First-principles data

Formula  Symmetry  Case  Method  Result  experiment
Cu3O3TeV  #160  -  LDA+U  electron effective mass 2.59 m_0  -
ordered Sc4ZrMg0.5Zn0.5  #139  -  DFT (r2SCAN)  formation enthalpy -0.04 eV atom⁻¹  -
Ba2Lu2O5  #123  -3% biaxial strain parallel to (001)  r2SCAN+D4  average high-frequency dielectric constant 4.062; directionally averaged long-wavelength refractive index 2.015; optical birefringence (extraordinary minus ordinary) 0.025  -
HfS8Ti2V  #156  constrained to the HfZrTi2S8 lattice  r2SCAN+rVV10  average nearest-neighbor distance 2.465 Å; mean V-site bond distance (CN = 6) 2.429 Å  -
ordered BaZn0.5Cd0.5  #123  -  DFT (r2SCAN)  ρ_calc 5.194 g/cc; average nearest-neighbor distance 3.608 Å; length of lattice vector a 5.892 Å; cell parameter along the c axis 4.167 Å; mean Cd-site bond distance (CN = 8) 3.608 Å  -
AuScTe2  #166  -  DFT (PBEsol)  bulk modulus 42 GPa  -
Ni3Ti  #221  constrained to the TiRh3 lattice  DFT-LDA  electronic DOS in a window of about ±0.2 eV centered on the Fermi energy 0.989 states/eV per atom; mean Fermi velocity ⟨v_F⟩ 1.206 10⁵ m/s; highest spin magnetic moment among all atomic sites 0.000 Bohr magnetons  -
ordered AlP0.25As0.75  #25  -  DFT (PBEsol)  electron effective mass 0.30 m_0  -
GeHg3O4  #1  -  rVV10  formation enthalpy -0.82 eV atom⁻¹  -
Al2GaPSb2  #156  +3.6% biaxial strain parallel to (0001)  DFT (r2SCAN)  out-of-plane strain normal to (0001) -1.734 %  -
O5Ta2  #65  starting from the P2/m structure  DFT (r2SCAN)  formation enthalpy -3.07 eV atom⁻¹  O5Ta2 (β): formation enthalpy = -489 kcal/mol (powder, 298.15 K, combustion bomb calorimetry)
BiFTe  #156  uniaxial [11-20] strain of +1.6%, laterally clamped  rVV10  softest optical mode frequency at q = 0 (negative if unstable) 67.69 cm⁻¹  -